{"formula": "RbTlGeCl5Br", "sg": "Imm2", "xc": "HSE", "calculated band gap [eV]": 2.78}
{"formula": "Fr2MnCl6", "sg": "Fm-3m", "xc": "HISS", "calculated band gap [eV]": 2.74}